Simulation summary

crystal & space group & system & theory & remark & result \\
\hline
gaseous tris(tert-butoxo)bismuth (Bi(OtBu)3) & - & O atom (bonded to C and Bi; one of 3 alike), one molecule in free space & RPBE ΔSCF on r2SCAN+rVV10 geometries & its lab check passed, but lacked some of these elements & vacuum-referenced O 1s core-level binding energy calibrated against one experimental peak 535.85 eV; O 1s core-level shift with respect to O bound to 2 H atoms in gaseous H$_{2}$O -4.05 eV \\
gaseous Pt(CH3)2(CO)2 & - & - & ωB97X-D3(BJ) & - & net dipole moment 1.46 D \\
amorphous InGaZnO_x (In/Ga/Zn molar ratio 1/2/1) & - & O atom (neighbours Ga at 1.89 Å (which has 4 O), Zn at 1.97 Å (4 O), Zn at 2.06 Å (4 O), In at 2.15 Å (5 O)), quenched structure 2, no defects, broadening of 1 eV, energy axis shifted so the ZnO peak matches experiment & r2SCAN with half a core hole & such values missed their lab check; a learned potential made the glass & onset energy of the oxygen K-edge NEXAFS spectrum at the 0.25 Mb level 532.31 eV; absorption-weighted mean photon energy ⟨E⟩ at the O K edge from 528 to 548 eV 538.82 eV; E$_{peak}$ (O K-edge XAS, peak 1 of 2) 535.1 eV; E$_{peak}$ (O K-edge XAS, 2nd of 2 peaks) 538.7 eV \\
amorphous In-Ga-Zn oxide (In:Ga:Zn = 2:1:1) & - & O atom (bonded to 1 In, 2 Ga and 1 Zn at 1.87 to 2.31 Å), defect-free, quenched sample 7 & r2SCAN & such values missed their lab check; a learned potential made the glass & C_Q(¹⁷O) 2.95 MHz; electric field gradient asymmetry parameter 0.73 \\
amorphous SiO$_{2}$ with an amorphous HfO$_{2}$ overlayer & - & O atom (bonded to 3 Hf at 2.02 to 2.08 Å; 1.3 Å into the amorphous HfO2 from the interface) in a stack & r2SCAN ΔSCF on HSE06 geometries & atoms' shifts narrowly missed their lab check; one small model of the interface & E$_{B}$ − ⟨E$_{B}$⟩ for O 1s (average taken inside the amorphous HfO$_{2}$) 0.03 eV \\
amorphous SiO2 with 4.1 OH per nm² & - & band of the antisymmetric C-H stretch of CH3 bonded to N (the lower in wavenumber of 2 such; 3 modes per cell) at the reacting site before the step O-H* + O-Hf(NEtMe)3* → (O)2Hf(NEtMe)2* + HNEtMe (earlier: Hf(NEtMe)4 binds at O-H and loses NEtMe as HNEtMe), 1.5 nm² cell & rev-vdW-DF2 & not checked against measurements; one small patch, and a learned potential made the glass & IR intensity per cell with the field normal to the surface 2.0 km/mol \\
InAl7N8 & Cm & P on N's site, an ordered alloy, on the 2a site with 4 Al neighbours at a mean 1.94 Å & DD-RSH-CAM & this charge state isn't settled & minimum P–N interatomic distance in charge state +6 1.68 Å; off-centre displacement of the P atom at charge +6 1.59 Å; minimum P–N interatomic distance in charge state +2 1.84 Å; off-centre displacement of the P atom at charge +2 0.37 Å; minimum P–Al interatomic distance in charge state +1 2.27 Å; off-centre displacement of the P atom at charge +1 0.04 Å \\
β-Si$_{3}$N$_{4}$(0001) surface with 6.0 NH$_{2}$ groups and 6.0 NH groups per nm² & - & etch step (*N)2(*NH)SiBr + HF(g) + H2O(g) → (*N)2(*NH)SiF + HBr(g) + H2O(g) (HF replacing Br, with H2O as the proton's relay), 1.50 nm² surface cell & HSE06-D3(BJ)//r2SCAN+rVV10 & the saddle covers only part of the step & calculated thin-slab band gap including surface states at the transition state 3.78 eV \\
bare a-InGaZnO$_{4}$ & - & surface Zn atom (bonded to 3 O, and to Cl of the adsorbate; 1.7 Å below the adsorbate-free surface's top heavy atom) beside intact adsorbed Si2Cl6, θ = 0.86 nm⁻² & r2SCAN+rVV10 & one small patch, and a learned potential made the glass; at best metastable, as a reacted form is lower & shortest Zn–O bond length 1.90 Å; d$_{max}$(Zn–O) 2.02 Å; surface–adsorbate Zn–Cl bond length 2.41 Å \\
amorphous InGaZnO_x (In/Ga/Zn molar ratio 2/2/1) & - & In atom (bonded to 5 O at 2.09 to 2.24 Å), pristine, quenched model 8 & LAK on r2SCAN geometries & such values missed their lab check, which had only other elements; a learned potential made the glass & ¹¹⁵In quadrupolar coupling constant C_Q 192 MHz \\
removal of one oxygen atom from an isolated MoO$_{2}$F$_{2}$ molecule to leave MoOF$_{2}$ & - & - & B2GP-PLYP-D3(BJ)//ωB97X-D3(BJ) & not checked against measurements & energy required to break the bond at T = 0 K 6.62 eV \\
Ru$_{2}$MgSc$_{3}$ & P4/mmm & - & r2SCAN & not checked against measurements & resistivity–mean free path product for transport along a, constant-λ approximation 12.8 ×10⁻¹⁶ Ω m²; ρ₀λ product along c (constant mean free path approximation) 11.3 ×10⁻¹⁶ Ω m²; ρλ averaged over directions at constant λ 12.3 ×10⁻¹⁶ Ω m² \\
gas-phase ion-pair formation e⁻ + AlMe3(NHMe2) → AlMe2(NHMe2)⁺ + CH3⁻ + e⁻ & - & - & ωB97M-V//ωB97X-D3(BJ) & not checked against measurements & 0 K thermochemical threshold energy 8.32 eV \\
gaseous FeCpCl(CO) & - & name: carbonylchloro(cyclopentadienyl)iron & ωB97X-D3(BJ) & a ground state's spin is unsure & Hirshfeld spin density on Cl 0.06; Hirshfeld spin density on the CO ligand -0.02 \\
intact Zr–O bond near the amorphous ZrO$_{2}$/amorphous SiO$_{2}$ interface & - & 2.1 Å into the amorphous ZrO2 from interface 1, total charge 0, reaction: Zr-O + H2O → Zr-OH + H-O & r2SCAN & one path at one site in one model; the bonds that change differ from those named; an end point may not be fully relaxed; may include a change elsewhere in the stack; the path dips below its end; not checked against measurements & reaction energy, ΔE 1.26 eV \\
bond scission of LuBr⁺ in vacuum leading to separated Lu⁺ and Br & - & - & ωB97M-V//ωB97X-D3(BJ) & not checked against measurements; includes a large, rough spin-orbit shift & dissociation energy at 0 K 2.93 eV \\
CoSi$_{2}$(111) (bare, Si-Co-Si termination) & - & F atom (bonded to Si of the surface) of reacted WF6 (split into F5W (on Co and Si) and F (on Si)), θ = 0.91 nm⁻² & PBEsol ΔSCF on r2SCAN+rVV10 geometries & not checked against measurements; other products may be lower & F 1s XPS chemical shift referenced to F bonded to W in the free WF$_{6}$ molecule after addition of the adsorbate-free surface's work function -3.58 eV \\
gas-phase reaction RhCl3 → RhCl2 + Cl & - & - & CCSD(T)//PBE0-D3(BJ) & not checked against measurements; a ground state's spin is unsure; the program warned about an electronic state & bond strength as the dissociation enthalpy at T = 298 K 244.5 kJ/mol \\
WCl$_{5}$ adsorbed on H-terminated Si(100)-(2×1) with one H per dimer atom & - & non-dissociative adsorption, θ = 0.85 nm⁻² & RPBE-D3//r2SCAN+rVV10 & not checked against measurements & adsorption energy, defined as E(adsorbate/surface) − E(surface) − E(free adsorbate) -0.77 eV \\
P substituting for Co at the coincidence interface of Si-terminated CoSi2(111) with β-Si3N4(0001) & - & substituting on the most open Co site, one solute atom per 0.49 nm², matched at 4:1 surface cells, rotated by 0°, Si3N4 strained by -1.2% and -1.2% & r2SCAN & not checked against measurements; an idealized interface, with no sites tried inside the Si3N4 & impurity segregation energy with respect to a substitutional lattice site in bulk CoSi$_{2}$ (negative if bound) -0.77 eV \\
the gas-phase dissociative ionization e⁻ + AcOEt → CH3C(O)OCH2⁺ + CH3 + 2 e⁻ & - & parent molecule: ethyl acetate & r2SCAN-D4//ωB97X-D3(BJ) & - & 0 K thermochemical threshold energy 10.77 eV \\
Rh & Fm$\bar{3}$m & Sc_Rh at the (111) CTB & r2SCAN & - & Bader charge of Sc at the site nearest the fault plane 1.56 e; nearest-neighbor distance of Sc on the site nearest the fault plane 2.71 Å; Bader charge on Sc in the bulk-like region far from the fault 1.57 e; Sc nearest-neighbour distance far from the fault plane 2.701 Å; defect relaxation volume away from the fault, in the bulk-like region 4.0 Å^3 \\
diamond-cubic Ge & - & substitutional Li (LiGe), charge state -1, 2 unpaired electrons & PBEsol & rough, as its electronic state depends on the k-points; the host's gap nearly or wholly closes in this functional; rough, as an atom is too loosely held to be harmonic & Li–Ge stretching force constant for the 3 nearest Ge neighbors 3.7 eV/Å²; spring constant along the line from lithium to the 4th closest germanium atom 3.8 eV/Å² \\
amorphous InGaZnO_x (In/Ga/Zn molar ratio 1/1/2) & - & O atom (bonded to 1 In, 1 Ga and 1 Zn; 2.55 Å from the defect) at interstitial H (charge -1; as H on metal; nearest metals Ga at 1.6 Å, Ga at 2.4 Å, In at 2.4 Å, Zn at 2.5 Å and Zn at 3.2 Å) & HSE06 on r2SCAN geometries & such values missed their lab check; a learned potential made the glass; usually not the lowest form at this charge; the sign means little, as η is near 1 & C_Q(¹⁷O) -5.22 MHz \\
unsupported 5-cation-layer HfO$_{2}$ (101) slab cleaved from the tetragonal P42/nmc phase & - & Miller indices referred to a 3.6 × 3.6 × 5.2 Å cell, under +3% biaxial strain, clean surfaces, symmetry-constrained & r2SCAN on r2SCAN+rVV10 geometries & not checked against measurements; keeps its phase only while its symmetry is held & surface formation energy (mean of both faces, relative to the equally strained crystal) 1.5 J/m²; total energy referenced to the zero-strain bulk monoclinic phase (space group P21/c) 635.5 meV per cation; magnitude of the vacuum-level offset between the two faces 0.00 eV \\
carbon-doped oxide (SiCOH) with two CH3 for every three Si (amorphous Si$_{27}$C$_{18}$O$_{45}$H$_{54}$ model) & - & one Ne atom, at the minimum-energy site of one simulation cell, centre 2.87 Å from the closest atom of the guest-free glass, closest contact Ne···H = 2.90 Å & rev-vdW-DF2 on r2SCAN+rVV10 geometries & not checked against measurements; the glass is a bond-switching model & E(host + dissolved gas) − E(host) − E(free gas) -0.12 eV \\
antipolar orthorhombic (Pbca) ZrO2 with Al on 6.25% of the cation sites, Ce on 3.12% of the cation sites and compensating vacancies on 1.56% of the O sites & - & stress-free, one quasi-random Zr29Al2CeO63 cell & r2SCAN & not checked against measurements & total energy difference with respect to the polar Pca2_1 polymorph 0.8 meV per formula unit \\
4H-SiC & - & diffusion of the Ga$_{\mathrm{Si}}$-V$_{\mathrm{Si}}$ complex, path: the lowest for long-range travel within one plane, charge -1 & r2SCAN & a rival form or path lies close; the pair may not be bound; the supercell may bias an open shell's anisotropy; not checked against measurements & dE_m/dε for in-plane biaxial strain, (001) plane (ε > 0 in tension) -314 meV/%; minimum strain derivative of the migration barrier over orientations, uniaxial stress along [100] (tensile strain positive) -187 meV/%; largest (most positive) strain coefficient of the migration energy among orientations, under uniaxial tension along [100] -26 meV/% \\
cubic TiSrO$_{3}$ & Pm$\bar{3}$m & Fe on the Ti site (FeTi) & DD-RSH-CAM & this charge state isn't settled & minimum Fe–O interatomic distance in charge state +2 1.94 Å; off-centre displacement of the Fe atom at charge +2 0.17 Å; minimum Fe–O interatomic distance in charge state +1 1.93 Å; off-centre displacement of the Fe atom at charge +1 0.14 Å; minimum Fe–O interatomic distance in charge state -1 2.01 Å; off-centre displacement of the Fe atom at charge -1 0.00 Å \\
NiSi2 & Fm-3m & - & PBEsol on rescaled r2SCAN geometries & not checked against measurements & bulk ballistic conductance per unit area along [011] at 300 K 0.584 ×10¹⁵ S/m² \\
wurtzite AlN & P6$_{3}$mc & N-on-Al antisite defect (NAl), charge -3, spin 1/2, about C1 symmetry, nucleus: Al with 4 N at 1.79 to 1.89 Å, 1.79 Å from the atom with the most spin & HSE06 & the isotropic part lacks core polarization & isotropic component of the aluminum-27 hyperfine interaction 51.2 MHz; ²⁷Al anisotropic hyperfine constant b (A∥ = a + 2b) 7.14 MHz \\
aq. reaction producing SiH$_{3}$(NH$_{2}$) + SiF$_{3}$(OH) from SiF$_{3}$(NHSiH$_{3}$) + H$_{2}$O & - & undissociated solutes at 1 mol L⁻¹ in pure water, no explicit solvent molecules & r2SCAN-D4/SMD//B3LYP-D4 & checked against only a few measurements & ΔG of reaction (25 °C) -34.3 kJ/mol \\